Cl2 on the clean Ti-terminated TiN(111) surface, coverage 1.08 per nm², reacted: split into 2 × Cl (on Ti), 1 Cl-Cl bond opened | r²SCAN+rVV10 (remark: this method missed its lab check; the slab's magnetism is unchecked; the slab's magnetism is probably much exaggerated) | energy change on reactive adsorption of the gas-phase molecule (negative if exothermic) -8.14 eV
substrate-free ZrO2 film 6 cation layers thick, cut parallel to the (101) plane of the tetragonal P42/nmc crystal, 1×2 periodicity, unpassivated, Si substituted for Zr at 1 per 91 Å² cell in cation layer 1 from the surface, orientation indexed to a = 3.6 Å, b = 3.6 Å, c = 5.2 Å | r²SCAN+rVV10 (remark: not checked against measurements) | mean bond-vector displacement upon doping in cation plane 1 from the face nearest the dopants 0.29 Å | mean bond-vector displacement upon doping in cation plane 2 from the face nearest the dopants 0.12 Å | mean bond-vector displacement upon doping in cation plane 3 from the face nearest the dopants 0.04 Å | mean bond-vector displacement upon doping in cation plane 4 from the face nearest the dopants 0.01 Å | mean bond-vector displacement upon doping in cation plane 5 from the face nearest the dopants 0.01 Å | mean bond-vector displacement upon doping in cation plane 6 from the face nearest the dopants 0.01 Å
substrate-free brookite-type TiO2 film ((010) orientation, 6 cation layers), top and bottom surfaces each with 2 H2O added per 47 Å², Miller indices of the 9.2 × 5.4 × 5.1 Å cell | r²SCAN+rVV10 (remark: not checked against measurements) | average bond length in cation layer 1 from the surface (averaged over both surfaces) 1.902 Å | average bond length in cation layer 2 from the surface (averaged over both surfaces) 1.937 Å | average bond length in cation layer 3 from the surface (averaged over both surfaces) 1.941 Å
hydroxyl-covered monoclinic HfO2(-111) with OH densities of 2.3 nm⁻² (terminal) and 2.3 nm⁻² (bridging), surface Hf atom (bonded to 6 O, and to N of the adsorbate; 1.5 Å below the adsorbate-free surface's top heavy atom; one of 2 alike) beside intact adsorbed SiH2(NEt2)2, areal coverage of 0.57 per square nanometer | r²SCAN ΔSCF on r²SCAN+rVV10 geometries (remark: its lab check passed, but had no case like this; its calibration, in a metal, may not carry over; less sure for a transition metal in a compound) | Hf 4f7/2 core-level binding energy (CLBE, from the surface's pre-adsorption vacuum level, aligned to one measured peak) 21.35 eV
the reaction SiH2I2* → SiHI2* + H* on Si-terminated PtSi(011) (axes b < a < c) precovered with 3.8 CH2CHCH2 per nm², 1.58 nm² cell | harmonic transition-state theory on RPBE//rev-vdW-DF2 (remark: the barrier may be too high, as the path starts above the reactants' lowest state; the layer rearranges into a higher form than its reference, and a lower one may exist; the reactant is unbound in this method, so this means little) | lg(k_fwd/s⁻¹) at 200 °C 0.6 | lg(k_fwd/s⁻¹) at 300 °C 2.7 | lg(k_fwd/s⁻¹) at 400 °C 4.2
alpha-quartz GeO2 in P3121, Cd on Ge's site | DD-RSH-CAM (remark: the carriers may be the host's own; a charge may not be stable; a further charge may be stable) | highest stable defect charge state 4 e
rhenium in #194, unsupported nanowire of diameter 0.64 nm with its axis along [2-1-10], made, 6 atoms in one repeat length | PBEsol on rescaled r²SCAN geometries (remark: this method missed its lab check on elements' work functions) | electron work function 4.40 eV
wurtzite aluminium nitride, Zn_Al–Li_Al, global-minimum configuration found for each charge state | HSE06 (remark: the spin is unsure; its two charges lie on unlike sites or axes; not checked against measurements) | CTL (0/-1) referenced to the valence band edge, cell volume changed hydrostatically by -1.5% 0.910 eV | CTL (0/-1) referenced to the valence band edge, cell volume changed hydrostatically by +1.5% 0.912 eV | thermodynamic transition level ε(0/-1) relative to the valence band maximum under -2% biaxial strain in the (001) plane 1.091 eV | thermodynamic transition level ε(0/-1) relative to the valence band maximum under +2% biaxial strain in the (001) plane 0.745 eV | (0/-1) charge transition level above the VBM at -1% strain under uniaxial stress along [100], most favorable defect orientation 0.937 eV | (0/-1) charge transition level above the VBM at +1% strain under uniaxial stress along [100], most favorable defect orientation 0.862 eV
Ge vacancy near the interface of pseudomorphic Si on Si0.75Ge0.25(001), 7.5 Å into the Si0.75Ge0.25 from interface 1, site bonded to 2 Ge and 2 Si, Fermi level set to the Si0.75Ge0.25 valence-band maximum, relative to Ge | HSE06 (remark: one site in one model; includes a wider rearrangement of the stack; not checked against measurements) | formation energy of the defect with charge q = +2 3.60 eV | formation energy of the defect with charge q = +1 3.52 eV | formation energy of the defect with charge q = 0 3.61 eV | formation energy of the defect with charge q = -1 4.10 eV
adlayer of Cp on Al/Cu-terminated θ-CuAl2(101), A = 1.88 nm² | r²SCAN+rVV10//rev-vdW-DF2 (remark: not checked against measurements; the surface itself rearranges) | adlayer formation energy per adsorbate at 3.7/nm², with gaseous CH4 and H2 as reference states 6.11 eV
(V_O + H) near the interface of GaN(0001) with overlying Al2O3, depth 1.1 Å in a-Al2O3 from interface 1 with the Ga face (0001) of GaN | HSE06 (remark: one site in one model; a metastable level; the passivant doesn't stay bonded at the defect; includes a wider rearrangement of the stack; this method missed its lab check) | E(+3/+2) − EV, with EV of GaN 2.33 eV | E(+2/+1) − EV, with EV of GaN 0.33 eV
Ga2O3 in the amorphous phase, O atom (bonded to 3 Ga at 1.84 to 2.04 Å), defect-free quenched configuration #8 | r²SCAN with semicore states (remark: such values missed their lab check; a learned potential made the glass) | nuclear quadrupole coupling constant C_Q of ¹⁷O 5.57 MHz
trinickel silicide in #221, vacancy-assisted Rh migration, substitutional on the Ni site, paired with V_Ni | r²SCAN (remark: not checked against measurements; an upper bound; activation energies built on it missed their lab check) | migration barrier in all three dimensions 1.16 eV | energy of the highest solute–vacancy exchange transition state above the lowest-energy solute–vacancy pair 1.13 eV
one Nb atom on free-standing monolayer 1T-HfS2 with two S vacancies, one in each face and as close as they can be, where it lands | r²SCAN+rVV10 (remark: the spin state depends on the k-mesh) | Nb magnetic moment (Hirshfeld) 0.03 μB | M_tot 1 μB
rhombohedral lanthanum aluminum oxide, Mn_i center, most stable configuration on the diffusion path | HSE06 (remark: rough, as the host's stress is far from linear; a rival form or path lies close; not checked against measurements) | relaxation volume in charge state 0 13.1 Å3
hafnium zirconate in #7, Y_Zr–C_O, polar orthorhombic phase, Hf and Zr in alternate (001) planes, charge +2, spin 1/2, on the O site with 2 Hf and 2 Zr at a mean 2.19 Å, about C1 symmetry, nucleus: Zr with 6 O at 2.06 to 2.19 Å and 1 C at 2.34 Å, 2.34 Å from the atom with the most spin | PBEsol on HSE06 geometries (remark: the isotropic part is numerically unsure by about 3 MHz; the isotropic part lacks core polarization) | isotropic ⁹¹Zr HFCC 1.17 MHz